We ran detailed balance with unit sticking on optB88-vdW//rev-vdW-DF2 on Al(N(CH3)2)2(iPr-amd) adsorbed on Al-terminated NiAl(100) (iPr-amd: N,N'-diisopropylacetamidinate) (remark: the same calculation in rev-vdW-DF2 missed its lab check on binding energies) and found that its log10 of the desorption rate constant in s⁻¹ (200 °C) is -9.5, its log10 of the desorption rate constant in s⁻¹ (300 °C) is -3.7 and its log10 of the desorption rate constant in s⁻¹ (400 °C) is 0.3.
When the HfI₄ adsorbate on the Si termination of HfSi(210) (axis convention b < c < a) is calculated with detailed balance with unit sticking on optB88-vdW//rev-vdW-DF2 (remark: the same calculation in rev-vdW-DF2 missed its lab check on binding energies), the log10 of the desorption rate constant in s⁻¹ (200 °C) is -17.6, the log10 of the desorption rate constant in s⁻¹ (300 °C) is -11.5 and the log10 of the desorption rate constant in s⁻¹ (400 °C) is -7.2.
We ran detailed balance with unit sticking on rev-vdW-DF2 on Al(N(CH₃)₂)I2 adsorbed at the Al termination of D0₂₃ ZrAl₃(110) (remark: this method missed its lab check on binding energies; some starts fell apart, so it may be short-lived) and found that its log10 of the desorption rate constant in s⁻¹ (200 °C) is -10.8, its log10 of the desorption rate constant in s⁻¹ (300 °C) is -5.7 and its log10 of the desorption rate constant in s⁻¹ (400 °C) is -2.2.
We ran detailed balance with unit sticking on r2SCAN+rVV10//rev-vdW-DF2 on CF₂O_ads on platinum (111) (remark: the same calculation in rev-vdW-DF2 missed its lab check on binding energies) and found that its log10 of the desorption rate constant in s⁻¹ (200 °C) is 12.1, its log10 of the desorption rate constant in s⁻¹ (300 °C) is 12.4 and its log10 of the desorption rate constant in s⁻¹ (400 °C) is 12.7.
We ran detailed balance with unit sticking on rev-vdW-DF2 on Al(CH₃CH(CH₂)CH₃)F₂* on Al/Ru-terminated RuAl(110) (remark: this method missed its lab check on binding energies) and found that its log10 of the desorption rate constant in s⁻¹ (200 °C) is -2.3, its log10 of the desorption rate constant in s⁻¹ (300 °C) is 1.2 and its log10 of the desorption rate constant in s⁻¹ (400 °C) is 3.6.
We ran detailed balance with unit sticking on r2SCAN+rVV10//rev-vdW-DF2 on Al(C2H5)2Cp adsorbed on Al/Cu-terminated η2-CuAl(001) (axes b < c < a) (remark: the same calculation in rev-vdW-DF2 missed its lab check on binding energies; an adsorbate's ring lies on the surface, and has nearly left its metal) and found that its log10 of the desorption rate constant in s⁻¹ (200 °C) is 2.4, its log10 of the desorption rate constant in s⁻¹ (300 °C) is 5.5 and its log10 of the desorption rate constant in s⁻¹ (400 °C) is 7.6.
When adsorbed Al(C₂H₅)I₂ on θ-CuAl₂(101) with mixed Al/Cu termination is calculated with detailed balance with unit sticking on rev-vdW-DF2 (remark: this method missed its lab check on binding energies; some starts fell apart, so it may be short-lived), the log10 of the desorption rate constant in s⁻¹ (200 °C) is -1.4, the log10 of the desorption rate constant in s⁻¹ (300 °C) is 1.8 and the log10 of the desorption rate constant in s⁻¹ (400 °C) is 4.1.
When Ir(cod)Cp adsorbed on Ir(100) (cod: 1,5-cyclooctadiene) is calculated with detailed balance with unit sticking on optB88-vdW//rev-vdW-DF2 (remark: the same calculation in rev-vdW-DF2 missed its lab check on binding energies), the log10 of the desorption rate constant in s⁻¹ (200 °C) is -0.4, the log10 of the desorption rate constant in s⁻¹ (300 °C) is 2.7 and the log10 of the desorption rate constant in s⁻¹ (400 °C) is 4.8.
We ran detailed balance with unit sticking on optB88-vdW//rev-vdW-DF2 on CH3OH adsorbed on Si-terminated ZrSi2(021) (axes c < a < b) (remark: the same calculation in rev-vdW-DF2 missed its lab check on binding energies) and found that its log10 of the desorption rate constant in s⁻¹ (200 °C) is 8.6, its log10 of the desorption rate constant in s⁻¹ (300 °C) is 9.8 and its log10 of the desorption rate constant in s⁻¹ (400 °C) is 10.7.
We ran detailed balance with unit sticking on optB88-vdW//rev-vdW-DF2 on tmeda adsorbed on Al-terminated Ni2Al3(10-11) (tmeda: tetramethylethylenediamine) (remark: the same calculation in rev-vdW-DF2 missed its lab check on binding energies) and found that its log10 of the desorption rate constant in s⁻¹ (200 °C) is 2.0, its log10 of the desorption rate constant in s⁻¹ (300 °C) is 5.0 and its log10 of the desorption rate constant in s⁻¹ (400 °C) is 7.1.
We ran detailed balance with unit sticking on r2SCAN+rVV10//rev-vdW-DF2 on CH₂CCHCHCHCCH_ads on rhodium (100) (remark: the same calculation in rev-vdW-DF2 missed its lab check on binding energies) and found that its log10 of the desorption rate constant in s⁻¹ (200 °C) is -56.7, its log10 of the desorption rate constant in s⁻¹ (300 °C) is -43.0 and its log10 of the desorption rate constant in s⁻¹ (400 °C) is -33.4.
When chd adsorbed on Mo/Si-terminated tetragonal MoSi2(110) (chd: 1,3-cyclohexadiene) is calculated with detailed balance with unit sticking on optB88-vdW//rev-vdW-DF2 (remark: the same calculation in rev-vdW-DF2 missed its lab check on binding energies), the log10 of the desorption rate constant in s⁻¹ (200 °C) is -0.5, the log10 of the desorption rate constant in s⁻¹ (300 °C) is 2.9 and the log10 of the desorption rate constant in s⁻¹ (400 °C) is 5.2.
When CH3OH adsorbed on Si/Ti-terminated Ti5Si3(0001) is calculated with detailed balance with unit sticking on RPBE//rev-vdW-DF2 (remark: the same calculation in rev-vdW-DF2 missed its lab check on binding energies; the program warned about an electronic state), the log10 of the desorption rate constant in s⁻¹ (200 °C) is 11.4, the log10 of the desorption rate constant in s⁻¹ (300 °C) is 12.1 and the log10 of the desorption rate constant in s⁻¹ (400 °C) is 12.6.
When Ni(PF3)4 adsorbed on Ni-terminated δ-Ni2Si(100) (axes b < a < c) is calculated with detailed balance with unit sticking on r2SCAN+rVV10//rev-vdW-DF2 (remark: the same calculation in rev-vdW-DF2 missed its lab check on binding energies; some starts fell apart, so it may be short-lived), the log10 of the desorption rate constant in s⁻¹ (200 °C) is 9.0, the log10 of the desorption rate constant in s⁻¹ (300 °C) is 10.4 and the log10 of the desorption rate constant in s⁻¹ (400 °C) is 11.3.